Computed values

RPBE//rev-vdW-DF2 run on RuCl₄* + AlH₃* → AlH₃Cl* + RuCl₃* on Ru(0001) (remark: this method puts whole depositions too far uphill) finished: energy of reaction with all species adsorbed separately = -0.77 eV
transition-state theory on HSE06-D3(BJ)//r2SCAN+rVV10 run on otherwise H-terminated Si(110), reaction CH3* + H* → CH4(g) (recombinative desorption) at two bonded surface atoms (Si-CH3 and Si-H), 1.25 nm² cell (remark: r2SCAN+rVV10 missed its lab check on barriers) finished: log10 of the rate constant in s⁻¹ from the start of the path at 400 °C = -8.6, log10 of the rate constant in s⁻¹ from the start of the path at 600 °C = -3.6, log10 of the rate constant in s⁻¹ from the start of the path at 800 °C = -0.4, log10 of the rate constant in s⁻¹ from the start of the path at 1000 °C = 1.8